Calculated properties

Calculations on Sc2Co3Al [P63/mmc] (on the lattice of Sc2Co3In) with WC yield a N(E) within ~0.4 eV of EF of 1.187 states/eV per atom, a spin polarization P close to the Fermi level of -45.14 % and a largest atomic spin magnetic moment of 1.164 Bohr magnetons.
Calculations on ordered BeSiP1.5Sb0.5 [C2, no. 5] with sX-LDA yield a calculated energy band gap of 1.04 eV.
With r2SCAN, we obtain for Ga6N2P3As [Cm, no. 8] a mean atomic volume of 17.3 Å^3/atom.
With r2SCAN, we obtain for CuPtPTe2 [Cmc21, no. 36] ((100) plane strained biaxially by -2%) a longest center-to-vertex distance in the Te coordination polyhedron of 2.716 Å and a (100) out-of-plane strain of 1.838 %.
With r2SCAN, we obtain for Cu2LaO4 [I41/a, no. 88] an a-axis lattice constant of 5.875 Å, a length of lattice vector c of 9.753 Å, a theoretical density of 6.511 g/cc and a mean nearest-neighbor separation of 1.978 Å.
Calculations on Ni3TaGe2 [P63/mmc, no. 194] with PBEsol yield a calculated energy band gap of 0.00 eV.
Calculations on ordered Sn1.5Ge3.5C [Cm, no. 8] with PBEsol yield a N(E) within ~0.4 eV of EF of 0.322 states/eV per atom.
With r2SCAN, we obtain for TaAs2 [C2/m] (+3% uniaxial strain along [010]) a mean atomic volume of 18.4 Å^3/atom.
With WC, we obtain for MnScCsI6 [P312, no. 149] ((0001) plane strained biaxially by +3%) a largest atomic spin magnetic moment of 4.413 Bohr magnetons.
Calculations on NaGaTe2 [P-4m2] (-1% biaxial strain in the (001) plane) with PBE0 yield a threshold energy for strong absorption (10 per micrometer) of 3.614 eV, a spectral reflectance at 589 nm of 19.33 %, an index of refraction n for 589 nm light of 2.564, an extinction coefficient at 589 nm of 0.102, an index of refraction n for 193 nm light of 2.583 and an extinction coefficient at 193 nm of 1.666.
With M11, we obtain for BiAuCs2 [Cmcm, no. 63] a calculated energy band gap of 5.04 eV.
With PET-OMat-S (machine-learned potential), we obtain for Pd2CuGa [P4/mmm] (remark: without LO-TO splitting) a top zone-centre optical mode of 215 cm^-1.
With vdW-DF-C09, we obtain for Ti2CoTe4 [C2/m, no. 12] a calculated energy band gap of 0.00 eV.
Calculations on C5H10F6N2O4Se2 [P21/c] with DD-RSH-CAM yield a calculated minimum direct energy gap of 8.591 eV.
Calculations on AuLiH2S2 [Pm, no. 6] (under 12 GPa pressure) with optB86b-vdW yield a mean atomic volume of 12.0 Å^3/atom.
Calculations on CaC2 [I4/mmm] (-1.2% biaxial strain in the (110) plane) with WC (remark: doubtful) yield an effective mass of electrons of 0.42 m_e.